Calculations on a (101̄1) slab of iridium trifluoride (R3̄c, rhombohedral) (terminated by a half-occupied layer of Ir over F) with DFT (r2SCAN) yield a scalar surface stress ½ Tr f (positive if tensile) of 0.4 N/m.
Calculations on the (112) surface of CmSi2 (I41/amd) (ending in Si over Cm) with DFT (r2SCAN) yield a scalar surface stress ½ Tr f (positive if tensile) of 2.4 N/m.
With DFT (r2SCAN), we obtain for a (001) slab of Pd₇Tb₃P₄ (C2/m, monoclinic) (terminated by a half-occupied layer of Pd over Pd and Tb) a scalar surface stress ½ Tr f (positive if tensile) of 0.2 N/m.
With DFT (r2SCAN), we obtain for a (110) slab of In₂Au (Fm3̄m, cubic) (terminated by In2Au over In2Au) a scalar surface stress ½ Tr f (positive if tensile) of 1.3 N/m.
Calculations on a (010) slab of tin(II) monofluorophosphate (P2₁/c, monoclinic) (terminated by OF over Sn) with r2SCAN+rVV10 yield a scalar surface stress ½ Tr f (positive if tensile) of 0.2 N/m.
Calculations on the (001) surface of Y2Mg3Ag2 (C2/m) (ending in Mg over Y) with DFT (r2SCAN) yield a scalar surface stress ½ Tr f (positive if tensile) of 1.0 N/m.
Calculations on the (10-14) surface of AgV(SO4)2 (R-3) (ending in O over O and O) with r2SCAN+U yield a scalar surface stress ½ Tr f (positive if tensile) of 0.1 N/m.
Calculations on the (001) surface of Ba2Rh2In3 (C2/m) (ending in half a plane of In over Rh) with DFT (r2SCAN) yield a scalar surface stress ½ Tr f (positive if tensile) of 0.4 N/m.
Calculations on the (001) surface of YbAg2 (I4/mmm) (ending in Ag over Yb) with DFT (r2SCAN) yield a scalar surface stress ½ Tr f (positive if tensile) of 0.7 N/m.
With DFT (r2SCAN), we obtain for a (001) slab of AlHo₂ (Pnma, orthorhombic) (terminated by Ho over Al) a scalar surface stress ½ Tr f (positive if tensile) of 1.1 N/m.
Calculations on a (210) slab of PtNbSi (Pnma, orthorhombic) (terminated by Si over Nb) with DFT (r2SCAN) yield a scalar surface stress ½ Tr f (positive if tensile) of 3.6 N/m.
With DFT (r2SCAN), we obtain for a (100) slab of BiMgO₅As (P1̄, triclinic) (terminated by BiO over O) a scalar surface stress ½ Tr f (positive if tensile) of 0.3 N/m.
With DFT (r2SCAN), we obtain for the (101) surface of D023-ZrGa3 (I4/mmm) (ending in half a plane of Ga over Ga, Ga and Zr) a scalar surface stress ½ Tr f (positive if tensile) of 1.5 N/m.
With DFT (r2SCAN), we obtain for a (010) slab of IrEu₂LiO₆ (P2₁/c, monoclinic) (terminated by O over O) a scalar surface stress ½ Tr f (positive if tensile) of 0.1 N/m.
With DFT (r2SCAN), we obtain for a (110) slab of beta-lithium aluminide (terminated by LiAl over LiAl) a scalar surface stress ½ Tr f (positive if tensile) of 1.0 N/m.
With DFT (r2SCAN), we obtain for a (101̄1) slab of NiAs-type IrSb (terminated by a half-occupied layer of Ir over Sb) a scalar surface stress ½ Tr f (positive if tensile) of 0.9 N/m.
Calculations on a (100) slab of RhY₃ (Pnma, orthorhombic) (terminated by 2 Y over Rh) with DFT (r2SCAN) yield a scalar surface stress ½ Tr f (positive if tensile) of 1.5 N/m.
With DFT (r2SCAN), we obtain for the (001) surface of RhPdP (Pnma) (ending in Pd over P) a scalar surface stress ½ Tr f (positive if tensile) of 1.4 N/m.
With DFT (r2SCAN), we obtain for the (11-20) surface of Ba3LaIrO6 (R-3c) (ending in 2 Ba over 2 O) a scalar surface stress ½ Tr f (positive if tensile) of 0.9 N/m.
With DFT (r2SCAN), we obtain for a (100) slab of AuHf (P4/nmm, tetragonal) (terminated by a half-occupied layer of AuHf over AuHf) a scalar surface stress ½ Tr f (positive if tensile) of 2.1 N/m.
Calculations on a (110) slab of Cd₂TeSe (I4̄2d, tetragonal) (terminated by Cd over TeSe) with r2SCAN+rVV10 yield a scalar surface stress ½ Tr f (positive if tensile) of 0.3 N/m.
With DFT (r2SCAN), we obtain for a (110) slab of AlCo₂Ta₂Sb (I4̄2d, tetragonal) (terminated by AlCo2Ta2Sb over AlCo2Ta2Sb) a scalar surface stress ½ Tr f (positive if tensile) of 1.8 N/m.
With r2SCAN+rVV10, we obtain for a (210) slab of rock-salt calcium telluride (Fm3̄m, cubic) (terminated by a half-occupied layer of CaTe over CaTe) a scalar surface stress ½ Tr f (positive if tensile) of 0.5 N/m.
Calculations on a (213̄0) slab of hexagonal barium titanium selenide (terminated by a half-occupied layer of Se over Se (out of BaSe), Ba (out of BaSe), a half-occupied layer of Se and 2 Ti) with r2SCAN+rVV10 yield a scalar surface stress ½ Tr f (positive if tensile) of 0.1 N/m.